Task: estimate the r2SCAN result for a substitutional Fe impurity in molybdenum (Im-3m).
Answer: relaxation volume in a 216-site supercell -2.9 Å³, minimum interatomic distance between the defect atom and Mo 2.73 Å, Q_Bader(Fe), defect atom 0.02 e and m_loc(Fe defect), sign relative to the total moment of the cell 2.90 μB

Task: estimate the PBEsol result for a Ru adatom on Pd(111) (remark: the same calculation in r2SCAN+rVV10 missed its lab check on barriers).
Answer: activation energy for adatom hopping along the easiest direction 0.098 eV

Q: What does HSE06 on r2SCAN geometries give for an In atom (bonded to 5 O at 2.04 to 2.28 Å) in amorphous InGaZnO4 (cooled at 3 K/ps) (defect-free, quenched sample 5) (remark: such values missed their lab check, which had only other elements; a learned potential made the glass)?
A: The C_Q (e²qQ/h) of ¹¹⁵In is -238 MHz.

Task: estimate the ωB97M-V//ωB97X-D3(BJ) result for gaseous HfCp2(OMe)2 (name: bis(cyclopentadienyl)dimethoxohafnium).
Answer: positive-ion energy change on relaxing from the neutral's geometry -0.50 eV

Q: What does RPBE//rev-vdW-DF2 give for the surface reaction SiH2CH2CHCH2_ads → CH2CHCH2_ads + SiH2_ads on CoSi2(111), Si termination (remark: not checked against measurements)?
A: The ΔE of reaction with adsorbates at infinite separation is -0.05 eV.

Task: estimate the r2SCAN with a full core hole result for an O atom (neighbours Ga at 1.90 Å (which has 4 O), Zn at 1.99 Å (4 O), Zn at 2.05 Å (5 O), Zn at 2.21 Å (4 O)) in amorphous In-Ga-Zn oxide (In:Ga:Zn = 1:3:6) (defect-free, quenched sample 3, 1 eV broadening, energy scale calibrated to ZnO's measured peak) (remark: not checked against measurements; a learned potential made the glass).
Answer: maximum cross-section σ_max of the 1st of 3 O K-edge absorption peaks 1.42 Mb, peak absorption cross section at the oxygen K edge (2nd peak out of 3) 0.64 Mb and σ_abs at the 3rd of 3 O K-edge peaks 0.52 Mb

Task: estimate the LDA result for wurtzite AlN doped with Sc (50% of all cation sites), with the dopants restricted to alternating c-planes (Al24Sc24N48 supercell, zero stress, monodomain).
Answer: second-order elastic constant C11 283 GPa, second-order elastic constant C12 137 GPa, second-order elastic constant C13 143 GPa, second-order elastic constant C33 168 GPa and second-order elastic constant C44 79 GPa

Task: estimate the r2SCAN result for a H–B defect pair (H_i–B_C) in 3C-silicon carbide (ground-state configuration in each charge state) (remark: not checked against measurements).
Answer: lowest eigenvalue of the elastic dipole tensor in charge state 0 (positive for lattice expansion) 6.2 eV, middle principal value of the elastic dipole tensor Pij at q = 0 (positive = expands the crystal) 9.4 eV and highest principal component of the elastic dipole tensor, P_max (charge state 0, positive for expansion of the host) 11.6 eV

Q: What does rev-vdW-DF2//r2SCAN+rVV10 give for the etch step (*Si)2(*SiF)Si• + IF5(g) → (*Si)2(*SiF)SiF + IF4(g) (the dangling bond taking F from IF5) on Si(100)-(2×1), with one F on each dimer atom (1.18 nm² cell) (remark: r2SCAN+rVV10 missed its lab check on barriers; semilocal DFT tends to lower or remove radicals' barriers)?
A: The activation energy from the adsorbed state is 0.11 eV, the apparent activation barrier relative to the separated reactants is -0.35 eV, the ETS − E_products(ads) is 1.61 eV and the effective barrier including desorption, defined as the largest rise from any state to a later state is 0.11 eV.

Q: What does HSE06 give for a native Si interstitial in β-silicon nitride (total magnetic moment 1 μB for q = -3 and 0 μB for q = -4, metastable configuration at q = -4) (remark: an unsure charge correction; such values missed their lab check)?
A: The energy released on relaxing charge state -3 from the equilibrium geometry of charge state -4 to its own is 0.64 eV, the Huang–Rhys factor for lattice relaxation after the charge-state change -4 → -3, evaluated in charge state -3 is 8.7, the effective phonon energy ħΩ in charge state -3, along the -3/-4 configuration coordinate is 61 meV, the energy released on relaxing charge state -4 from the equilibrium geometry of charge state -3 to its own is 0.62 eV, the Huang–Rhys factor for lattice relaxation after the charge-state change -3 → -4, evaluated in charge state -4 is 8.4 and the effective phonon energy ħΩ in charge state -4, along the -3/-4 configuration coordinate is 61 meV.

Task: estimate the r2SCAN+rVV10 result for the reaction Ru(EtCp)2 → C14H17Ru* + H* (by C-H scission; Ru(EtCp)2 = bis(ethylcyclopentadienyl)ruthenium) at a full inhibitor layer of methanethiol (bound by MeSH → CH3S* + ½ H2; 6.1 per nm²), less one molecule per cell, on bare copper(111) (supercell area of 1.48 nm²) (remark: an unconfirmed saddle; the inhibitors move aside, over an unknown barrier).
Answer: atoms-in-molecules (AIM) charge of the reacting Cu atom at the transition state 0.17 e, atoms-in-molecules (AIM) charge of the reacting C atom at the transition state -0.35 e and atoms-in-molecules (AIM) charge of the reacting H atom at the transition state -0.03 e

Task: estimate the r2SCAN+rVV10 on rev-vdW-DF2 geometries result for an ordered monolayer of the sulfonic acid C6H6O3S (R-SO3H → RSO3* + H*, R = phenyl, H* on a surface anion) on alpha-phase Al2O3 with a clean exposed (0001) plane (remark: not checked against measurements; a small difference, which magnifies errors; at one density or more, includes a rearrangement of the surface).
Answer: differential reaction energy per molecule from 3.41 to 5.11 molecules/nm² (negative = favorable) -2.4 eV